Calculated properties

Cd(NH$_{3}$)I$_{2}$ (Cm, No. 8) by hybrid DFT (HSE06) => calculated bandgap 3.19 eV
thorium tellurite (P2$_{1}$/c, No. 14) by PBE0 => calculated bandgap 5.86 eV